Calculated properties

r²SCAN gives CoZnO2 (space group Cm) (remark: doubtful: it includes the strain energy of another functional's geometry) a formation energy of -1.39 eV/atom.